Formula, Space group, Case, Method, Remark, Result
Cu2ZrGeS4, "Pm, #6", "element: Cu, temperature: 600, vacancies: 0", "PET-MAD, by classical dynamics", an upper limit, log10 of the Cu tracer diffusivity D* (or its upper limit) from 600 K MD simulations of the pristine crystal with a universal ML force field -6.44 cm²/s; universal-MLIP MD log₁₀(σ) for Cu ion conduction in the defect-free lattice at T = 600 K (value or upper bound) -1.69 S/cm
K3Lu2Cu3S6, "C2/m, #12", "element: Cu, temperature: 600, vacancies: 0", "PET-MAD, by classical dynamics", -, log10 of the Cu tracer diffusivity D* (or its upper limit) from 600 K MD simulations of the pristine crystal with a universal ML force field -5.32 cm²/s; universal-MLIP MD log₁₀(σ) for Cu ion conduction in the defect-free lattice at T = 600 K (value or upper bound) -0.43 S/cm; activation energy of copper self-diffusion in the pristine crystal from universal-potential molecular dynamics 0.16 eV